Calculated properties

Mo_W–V_S complex in free-standing monolayer 2H-WS2; hybrid DFT (HSE06) (remark: not checked against measurements); pairing energy (neutral defects, positive = bound) 0.00 eV
a vacancy of Mo beside an adatom of H in free-standing monolayer 2H-MoS2; r2SCAN+rVV10 (remark: not checked against measurements); pairing energy (neutral defects, positive = bound) 2.28 eV
N at the Te position paired with a vacancy of Te across the layer in a free-standing 2H-MoTe2 monolayer; rev-vdW-DF2 (remark: not checked against measurements); pairing energy (neutral defects, positive = bound) 1.14 eV
ZrAl (Cmcm), Zr–vacancy pair on the Al sublattice; DFT (r2SCAN) (remark: not checked against measurements; uses lower magnetic states in which it wasn't relaxed); pairing energy (Al vacancy and Zr on Al's site, positive = bound) 0.34 eV
vanadium on Hf's site beside a vacancy of S in free-standing monolayer 1T-HfS2; hybrid DFT (HSE06) (remark: not checked against measurements); pairing energy (neutral defects, positive = bound) 2.61 eV
Al3Lu (Pm-3m), Al-Lu divacancy; DFT (r2SCAN) (remark: not checked against measurements); pairing energy (Al vacancy and Lu vacancy, positive = bound) -0.01 eV
PtAl2 (Fm-3m), Al–vacancy pair on the Pt sublattice; DFT (PBEsol) (remark: not checked against measurements); pairing energy (Pt vacancy and Al on Pt's site, positive = bound) -0.04 eV
Al2Ti (Cmmm), Al-Ti divacancy, with the a axis shorter than b; RPBE (remark: not checked against measurements); pairing energy (Al vacancy and Ti vacancy, positive = bound) 0.09 eV
Ru2Al3 (I4/mmm), Ru–vacancy pair on the Al sublattice; DFT (r2SCAN) (remark: not checked against measurements; its lowest form is Ru vacancy plus 2 × Ru on Al's site; uses lower magnetic states in which it wasn't relaxed); pairing energy (Ru vacancy and 2 × Ru on Al's site, positive = bound) 2.03 eV
unsupported puckered SnS monolayer with two adjacent S atoms removed from the same plane; r2SCAN+rVV10 (remark: the same atoms are lower as another defect; not checked against measurements); pairing energy (neutral defects, positive = bound) 0.33 eV
PdAl (P2_13), V_Pd–V_Al complex; DFT (PBEsol) (remark: not checked against measurements); pairing energy (Al vacancy and Pd vacancy, positive = bound) 0.23 eV
Pd2Si (P-62m), Si–vacancy pair on the Pd sublattice; DFT (r2SCAN) (remark: not checked against measurements; its lowest form is 2 × Pd vacancy plus Si interstitial; may not be converged with the cell's size; may depend on the cell's size; the crystal distorts easily, so it may depend on the cell); pairing energy (2 × Pd vacancy and Si interstitial, positive = bound) 0.10 eV
Zr3Al (Pm-3m), Al on Zr's site paired with one Zr vacancy; DFT (PBEsol) (remark: not checked against measurements); pairing energy (Zr vacancy and Al on Zr's site, positive = bound) 0.11 eV
NiSi (Pnma), V_Ni–V_Si complex; DFT (PBEsol) (remark: not checked against measurements); pairing energy (Si vacancy and Ni vacancy, positive = bound) 0.31 eV
a vacancy of S beside a vacancy of S in free-standing monolayer PdS2 (pentagonal); r2SCAN+rVV10 (remark: not checked against measurements); pairing energy (neutral defects, positive = bound) -0.36 eV
Sn on In's site beside a vacancy of Se in free-standing monolayer InSe; hybrid DFT (HSE06) (remark: not checked against measurements); pairing energy (neutral defects, positive = bound) 0.81 eV